First-principles data

We ran DFT-PBEsol on PdNi2Si3 in P4mm and found that its computed band-gap energy is 0.00 eV.
When CaZn2P2 in P-3m1 ((11-20)-plane biaxial strain: +1.5%) is calculated with GW (G0W0 from PBEsol), the computed band-gap energy is 1.44 eV.
When CuAl7 in C2/m ((001)-plane biaxial strain: -3.6%) is calculated with DFT (LDA), the computed band-gap energy is 0.00 eV.
We ran DFT-r2SCAN on CsPbBr2I in Amm2 and found that its computed band-gap energy is 1.79 eV.